Simulation summary

crystal	space group	system	functional	remark	result	measured
AlN (wurtzite), Sc content 33.3% of cation sites	-	(0001) film, in-plane biaxial strain +3%, a single quasi-random Al$_{32}$Sc$_{16}$N$_{48}$ configuration	DFT (PBEsol)	not checked against measurements	lattice constant a 3.366 Å; lattice constant c 4.715 Å	-
rock-salt SY	Fm$\bar{3}$m	-	DFT (r2SCAN)	-	lattice constant a 5.526 Å	a = 5.49 Å